Calculated properties

| formula | case | method | remark | energy relative to the wurtzite phase [meV per formula unit] |
|---|---|---|---|---|
| rock salt Al0.67Sc0.33N with Y on 2.08% of the cation sites | stress-free, one quasi-random Al31Sc16YN48 cell | DFT (LDA) | the same calculation in r2SCAN+rVV10 missed its lab check | 17.2 |
| Y-substituted GaN in the zinc blende structure, with an Y cation site fraction of 33.3% | stress-free, Ga32Y16N48 SQS supercell, one configuration | r2SCAN+rVV10 | not checked against measurements | 72.4 |
| Sc-doped rocksalt AlN with 33.3% of the cation sites substituted | stress-free, Al32Sc16N48 SQS supercell, one configuration | HSE06 on r2SCAN+rVV10 geometries | the same calculation in r2SCAN+rVV10 missed its lab check | 124.7 |
| Sb-substituted AlN in the zinc blende structure, with a Sb cation site fraction of 25% | stress-free, Al36Sb12N48 SQS supercell, one configuration | DFT-r2SCAN | not checked against measurements | 40.1 |
| AlN:Ca,Ta (4.17 and 2.08 cat%, respectively), layered hexagonal structure with the layers fixed flat | stress-free, Al45Ca2TaN48 SQS supercell, one configuration | r2SCAN+rVV10 | not checked against measurements | 199.6 |
| layered hexagonal phase of Al0.75Sc0.25N with a lanthanum cation fraction of 2.08%, constrained to stay flat | stress-free, Al35Sc12LaN48 SQS supercell, one configuration | DFT-r2SCAN | not checked against measurements | 151.3 |
| GaN:Mg,Ti (16.7 and 16.7 cat%, respectively), layered hexagonal structure with the layers fixed flat | stress-free, Ga32Mg8Ti8N48 SQS supercell, one configuration | DFT (LDA) | not checked against measurements | 233.0 |
| rock salt AlN with Dy on 33.3% of the cation sites | stress-free, one quasi-random Al32Dy16N48 cell | r2SCAN+rVV10 | this method missed its lab check | 314.4 |
| GaN in the NaCl (B1) structure containing 33.3% magnesium and 16.7% niobium on the metal sites | stress-free, Ga24Mg16Nb8N48 SQS supercell, one configuration | DFT-PBEsol | the same calculation in r2SCAN+rVV10 missed its lab check | 198.5 |
| B-substituted Al0.67Sc0.33N in the zinc blende structure, with a B cation site fraction of 16.7% | stress-free, Al24Sc16B8N48 SQS supercell, one configuration | DFT-r2SCAN | not checked against measurements | 119.4 |
| B-substituted AlN in the zinc blende structure, with a B cation site fraction of 25% | stress-free, Al36B12N48 SQS supercell, one configuration | r2SCAN+rVV10 | not checked against measurements | 43.8 |
| Al0.67Sc0.33N in the flat-layer P6_3/mmc-type hexagonal structure (planarity imposed), cation sites 6.25% occupied by Ge and 2.08% vacant for charge neutrality | stress-free, Al28Sc16Ge3N48 SQS supercell, one configuration | DFT-PBEsol | not checked against measurements | 65.1 |
| zinc blende GaN co-doped with 8.33% Zn and 8.33% Si on the cation sites | stress-free, Ga40Zn4Si4N48 SQS supercell, one configuration | DFT-PBEsol | not checked against measurements | -15.0 |
| zinc blende GaN co-doped with 25% Zn and 25% Zr on the cation sites | stress-free, Ga24Zn12Zr12N48 SQS supercell, one configuration | DFT-r2SCAN | not checked against measurements | 39.1 |
| GaN:Ca,Si (16.7 and 16.7 cat%, respectively), layered hexagonal structure with the layers fixed flat | stress-free, Ga32Ca8Si8N48 SQS supercell, one configuration | DFT (LDA) | not checked against measurements | 388.1 |
| GaN:Ca,Hf (16.7 and 16.7 cat%, respectively), layered hexagonal structure with the layers fixed flat | stress-free, Ga32Ca8Hf8N48 SQS supercell, one configuration | DFT (LDA) | not checked against measurements | 218.3 |
| ZnO:Li,Ga (8.33 and 8.33 cat%, respectively), layered hexagonal structure with the layers fixed flat | stress-free, Zn40Li4Ga4O48 SQS supercell, one configuration | DFT-PBEsol | not checked against measurements | 84.1 |
| AlN:Li,Ti (4.17 and 8.33 cat%, respectively), layered hexagonal structure with the layers fixed flat | stress-free, Al42Ti4Li2N48 SQS supercell, one configuration | DFT (LDA) | not checked against measurements | 97.2 |
| zinc blende AlN with Ga on 33.3% of the cation sites | stress-free, one quasi-random Al32Ga16N48 cell | DFT (LDA) | not checked against measurements | 27.3 |
| GaN in the NaCl (B1) structure containing 8.33% calcium and 8.33% hafnium on the metal sites | stress-free, Ga40Ca4Hf4N48 SQS supercell, one configuration | r2SCAN+rVV10 | this method missed its lab check | 597.8 |
| layered hexagonal phase of AlN with a dysprosium cation fraction of 4.17%, constrained to stay flat | stress-free, Al46Dy2N48 SQS supercell, one configuration | DFT-r2SCAN | not checked against measurements | 236.0 |
| (Mg, O)-codoped zb-AlN (Mg on 8.33% of cation sites, O on 8.33% of anion sites) | stress-free, Al44Mg4N44O4 SQS supercell, one configuration | DFT-r2SCAN | not checked against measurements | 43.8 |
| Y-doped rocksalt GaN with 41.7% of the cation sites substituted | stress-free, Ga28Y20N48 SQS supercell, one configuration | DFT-PBEsol | the same calculation in r2SCAN+rVV10 missed its lab check | 269.4 |
| layered hexagonal (held flat) GaN with compensating vacancies on 4.17% of the cation sites and compensating vacancies on 4.17% of the N sites | variable-cell relaxation to zero stress, Ga46N46 supercell | r2SCAN+rVV10 | not checked against measurements | 369.4 |
| Mg-doped rocksalt ZnO with 16.7% of the cation sites substituted | stress-free, Zn40Mg8O48 SQS supercell, one configuration | r2SCAN+rVV10 | this method missed its lab check | 84.4 |
| AlN:Zn,Ta (16.7 and 8.33 cat%, respectively), layered hexagonal structure with the layers fixed flat | stress-free, Al36Zn8Ta4N48 SQS supercell, one configuration | DFT-PBEsol | not checked against measurements | 171.7 |
| AlN in the NaCl (B1) structure containing 25% zinc and 12.5% vanadium on the metal sites | stress-free, Al30Zn12V6N48 SQS supercell, one configuration | DFT-r2SCAN | the same calculation in r2SCAN+rVV10 missed its lab check | 378.4 |
| GaN in the flat-layer P6_3/mmc-type hexagonal structure (planarity imposed), cation sites 6.25% occupied by Zr and 2.08% vacant for charge neutrality | stress-free, Ga44Zr3N48 SQS supercell, one configuration | HSE06 on r2SCAN+rVV10 geometries | not checked against measurements | 380.7 |
| layered hexagonal (held flat) AlN with La on 8.33% of the cation sites, with the dopants filling whole columns along c | stress-free, Al44La4N48 cell | DFT-PBEsol | not checked against measurements | 250.9 |
| La-substituted Al0.83Sc0.17N in the zinc blende structure, with a La cation site fraction of 4.17% | stress-free, Al38Sc8La2N48 SQS supercell, one configuration | DFT (LDA) | not checked against measurements | 74.4 |
| AlN:Zn,Zr (16.7 and 16.7 cat%, respectively), layered hexagonal structure with the layers fixed flat | stress-free, Al32Zn8Zr8N48 SQS supercell, one configuration | DFT (LDA) | not checked against measurements | 132.9 |
| zinc blende GaN doped with Hf on 6.25% of cation sites, charge-compensated by cation vacancies on 2.08% of cation sites | stress-free, Ga44Hf3N48 SQS supercell, one configuration | DFT-r2SCAN | not checked against measurements | 24.3 |